Crystal & Space group & Case & Theory & Remark & Spin-up minus spin-down electron count in the atom's Voronoi cell [electrons] \\
\hline
diamond cubic elemental silicon & #227 & Hf interstitial defect, charge +2, spin 1, about C3v symmetry, nucleus: Si with 4 Si at 2.35 to 2.36 Å, 5.96 Å from the atom with the most spin, mean of 3 alike & DD-PBE0 on HSE06 geometries & the ground state is unsure & 0.006 \\